[DFT (r2SCAN)] Hf3Ti3C2N4 (space group Cm), neutral Ti vacancy (next to 2 C and 4 N), 36-atom cell: DOS near EF (about ±0.4 eV) = 0.236 states/eV per atom
[DFT-PBEsol] CoNiCu2 (space group Pmm2): DOS near EF (about ±0.4 eV) = 0.950 states/eV per atom, spin polarization P close to the Fermi level = -47.80 %, largest atomic spin magnetic moment = 1.716 Bohr magnetons
[DFT-PBE] tetragonal FeCoNi (space group I4mm, no. 107): DOS near EF (about ±0.4 eV) = 1.073 states/eV per atom, spin polarization P close to the Fermi level = -62.35 %, largest atomic spin magnetic moment = 2.629 Bohr magnetons
[DFT (LDA)] monoclinic NbW₃S₄Se₄ (space group Pm, no. 6), S_W⁰ defect (site 1 of 3), cell size N_atoms = 24: DOS near EF (about ±0.4 eV) = 0.388 states/eV per atom